compound, case, theory, remark, result
bare β-Si3N4(0001), "etch step CHF3(g) → CHF (on 1 N) + 2 F (each on 1 Si), with the surface's Si-N parted, and Si-N and Si-N formed (CHF3 breaking its C-F bond), 1.50 nm² cell", RPBE//r²SCAN+rVV10, "not checked against measurements; the surface is metastable, as it has a lower form", Ea from the start of the path 0.20 eV; ETS (relative to separated reactants) 0.14 eV; reverse activation barrier 4.75 eV
low-cristobalite SiO2(101) carrying 4.9 single (Q³) SiOH groups per 100 Å², "reaction O-SnMe3* + H2O → O-SnMe2(OH)* + CH4 (co-reactant's ligand exchange; following O-H* + SnMe4 → O-SnMe3* + CH4; the grafted Sn is bonded to one O of the surface), 1.63 nm² supercell", HSE06-D3(BJ)//r²SCAN+rVV10 with a ωB97M-V cluster correction, r2SCAN+rVV10 missed its lab check on barriers, energy barrier relative to the adsorbed reactants 1.74 eV; energy of the transition state with respect to the infinitely separated reactants 1.02 eV; reverse activation energy relative to the adsorbed products 1.96 eV
otherwise clean GaN(10-10) surface, "reaction SiH4(g) + NH2* → NH(SiH3)* + H2(g) (exchange with a surface group; the molecule's Si atom gives one of its own H atoms to the leaving group, and takes the surface's) at a surface Ga atom, neighbouring N atom carrying H, lateral cell area 1.32 nm²", rev-vdW-DF2//r²SCAN+rVV10, not checked against measurements; a higher saddle may lie on the way; the reference surface relaxed to a lower form; the saddle covers only a later part of the step; the surface rearranged as it relaxed, activation barrier relative to the start of the reaction pathway 2.37 eV; TS energy vs. separated reactants 0.36 eV
otherwise clean germanium (001)-(2×1) surface, "reaction SbH2* → SbH* + H* (decomposition of an adsorbed fragment; the group's H moves to a surface Ge atom that is bonded to its site, and its Sb atom bonds to a surface Ge atom that is bonded to its site) at neighbouring atoms of two dimers in one row (Ge-SbH2 and Ge-H), 2.56 nm² surface cell", rev-vdW-DF2//r²SCAN+rVV10, "r2SCAN+rVV10 missed its lab check on barriers; a state with two lone dangling bonds may have a lower, spin-polarized form", "Ea, largest rise from a local minimum to a saddle point 0.15 eV; back-reaction barrier (largest minimum-to-saddle climb) 0.43 eV"
clean Al(111), "reaction CCTBA → CO* + C11H10Co2O5* (dissociative adsorption), 1.10 nm² surface cell", r²SCAN+rVV10, this method missed its lab check on barriers; a more strongly bound state lies off this path, activation barrier relative to the adsorbed state 0.63 eV; energetic span of the reaction path (largest rise from any state to a later one) 0.63 eV
fluorinated m-HfO2(-111) with 18.3 F/nm², "ligand transfer F* + SiF2Cl2 → Cl* + SiF3Cl, which hands Cl to a top Hf atom (originally bonded to 5 F and 3 O), 1.31 nm² surface cell", ωB97M-V//r²SCAN+rVV10, "r2SCAN+rVV10 missed its lab check on barriers; the barrier may be largely the molecule's release from another site; the starting site has a lower form; the surface is metastable, as it has a lower form", activation barrier relative to the adsorbed state 1.08 eV; ETS relative to the separated reactants 0.49 eV; reverse activation energy from the adsorbed products 0.67 eV
H-terminated Ge(001)-(2×1), "reaction SnH4(g) + H* → SnH3* + H2(g) (exchange with a surface group; the two bonds swap partners) at a surface Sn atom next to Ge, 2.56 nm² surface cell", ωB97M-V//r²SCAN+rVV10, not checked against measurements, "activation barrier relative to the adsorbed state 1.70 eV; TS energy vs. separated reactants 1.38 eV; reverse activation energy from the adsorbed products 2.21 eV; energetic span of the reaction path, desorption included (largest rise from any state to a later one) 1.70 eV"
H-terminated Si(001)-(2×1), "reaction Ga(CH3)3(g) + H* → Ga(CH3)2* + CH4(g) (exchange with a surface group; the two bonds swap partners) at a surface Ge atom next to Ge, 2.36 nm² supercell", HSE06-D3(BJ)//r²SCAN+rVV10, not checked against measurements, "energy barrier relative to the adsorbed reactants 0.90 eV; energy of the transition state with respect to the infinitely separated reactants 0.36 eV; reverse activation energy relative to the adsorbed products 1.81 eV; overall barrier for reaction and desorption, taken as the largest uphill energy difference from any earlier to any later state 0.90 eV"
clean (110) surface of GaSb, "reaction H2O(g) → OH* + H* (dissociative adsorption; OH goes to the Ga atom and H to the Sb atom) at two bonded surface atoms (bare Ga and bare Sb), 1.58 nm² surface cell", rev-vdW-DF2//r²SCAN+rVV10, r2SCAN+rVV10 missed its lab check on barriers, activation barrier relative to the adsorbed state 1.42 eV; TS energy vs. separated reactants 0.75 eV; barrier for the reverse reaction 0.66 eV
(001) facet of SnF4, "ligand transfer F* + TiCl4 → Cl* + TiFCl3, which hands Cl to a top Sn atom (originally bonded to 6 F; already with 2 Cl in place of as many F), 1.65 nm² surface cell", rev-vdW-DF2//r²SCAN+rVV10, r2SCAN+rVV10 missed its lab check on barriers; a higher saddle may lie on the way; a lower path may exist, "activation barrier relative to the adsorbed state 0.60 eV; ETS relative to the separated reactants 0.27 eV; reverse activation energy from the adsorbed products 0.44 eV; effective barrier including desorption, defined as the largest rise from any state to a later state 0.60 eV"
"4H-SiC(0001), with one H on each top Si atom", "reaction Si-H* + WF6 → Si-WF5* + HF (ligand exchange on a hydrogen-ended surface), 0.98 nm² cell", HSE06-D3(BJ)//r²SCAN+rVV10 with a ωB97M-V cluster correction, not checked against measurements; a lower path may exist; on the hexagonally stacked one of this polytype's two terraces, "energy barrier relative to the adsorbed reactants 3.26 eV; energy of the transition state with respect to the infinitely separated reactants 2.96 eV; reverse activation energy relative to the adsorbed products 0.74 eV; overall barrier for reaction and desorption, taken as the largest uphill energy difference from any earlier to any later state 3.26 eV"
Si4O5N2 glass, "reaction Si-N + HBr → Si-Br + H-N of one molecule with one Si-N bond, for the bond that gave the lowest TS in the search", r²SCAN on r²SCAN+rVV10 geometries, "barely checked against measurements; a learned potential made the glass; probably about 0.2 eV too low, to judge by coupled cluster on molecules; the attacked bond doesn't fully break", activation energy Ea from the lowest-energy pre-reaction state at the bond 0.22 eV
hydroxylated bixbyite In2O3(111) (3.4 bridging OH nm⁻²), "reaction O-In(NMe2)2* + H2O → O-In(NMe2)(OH)* + HNMe2 (co-reactant's ligand exchange; following O-H* + In(NMe2)3 → O-In(NMe2)2* + HNMe2; the grafted In is bonded to two O of the surface), 1.78 nm² surface cell", ωB97M-V//r²SCAN+rVV10, r2SCAN+rVV10 missed its lab check on barriers; a higher saddle may lie on the way; the barrier may be largely the molecule's release from another site, "activation barrier relative to the adsorbed state 0.80 eV; TS energy vs. separated reactants -0.48 eV; reverse activation energy from the adsorbed products 0.44 eV; energetic span of the reaction path, desorption included (largest rise from any state to a later one) 1.15 eV"
"sphalerite-type ZnS(110), clean surface", "etch step CHF3(g) → CHF2 (on 1 S) + F (on 1 Zn) (CHF3 breaking its C-F bond), 1.22 nm² surface cell", ωB97M-V//r²SCAN+rVV10, not checked against measurements, "activation barrier relative to the adsorbed state 1.88 eV; ETS relative to the separated reactants 1.53 eV; reverse activation barrier, Ea,rev 1.11 eV; effective barrier, defined as the largest rise from any state to a later state 1.88 eV"
bare a-Al2O3, "etch step CH3Cl(g) → CH3 (on 1 O) + Cl (on 1 Al), with the surface's O-Al and O-Al formed, and O-Al parted (CH3Cl breaking its C-Cl bond), 1.11 nm² surface cell", RPBE//r²SCAN+rVV10, not checked against measurements; one patch of a glass that a learned potential made, activation barrier relative to the adsorbed reactants 0.93 eV; ETS (relative to separated reactants) 0.68 eV; reverse activation barrier 1.53 eV
"mono-H diamond(100)-(2×1), one H per dimer atom", "etch step (*C)2(*CH)CH + Cl(g) → (*C)2(*CH)C• + HCl(g) (Cl• taking H), 1.01 nm² surface cell", HSE06-D3(BJ)//r²SCAN+rVV10 with a CCSD(T) cluster correction, "this method missed its lab check on barriers; no saddle was found; semilocal DFT tends to lower or remove radicals' barriers; the gas has taken charge in one state, which semilocal DFT tends to put too low", activation barrier relative to the adsorbed state 0.67 eV